Computed values

r²SCAN+rVV10 predicts that a free-standing (-111) film of 6 cation layers cut from monoclinic (P21/c) ZrO2 (bare, doped with 1 Ti for Zr per 44 Å² cell, dopants in the outermost cation layer) (remark: not checked against measurements) has an average ECN of Ti of 3.1, a mean Ti bond distance of 1.830 Å, an average net Bader charge per Ti atom of 2.25 e and an avg. bond-vector change (far from dopants) of 0.00 Å.